First-principles data

- Ni3Ti-type TiPt<sub>3</sub>, Si<sub>Pt</sub> (site 2 of 2), 1 in every 24 substituted: rev-vdW-DF2 density of states within about 0.4 eV of the Fermi level 0.640 states/eV per atom
- Ta2Rh2GaAl (space group Amm2): r²SCAN+SOC density of states within about 0.4 eV of the Fermi level 0.486 states/eV per atom
- L12 VRh<sub>3</sub>, Bi<sub>Rh</sub>, 1 in every 24 substituted: PBEsol (remark: doubtful: the average over energy may be far from the value at the Fermi level itself, and can even change the other way) density of states within about 0.4 eV of the Fermi level 0.834 states/eV per atom
- MgPd2Zn (space group I4/mmm), neutral Mg-on-Zn antisite, 32-atom cell: HISS density of states within about 0.4 eV of the Fermi level 0.207 states/eV per atom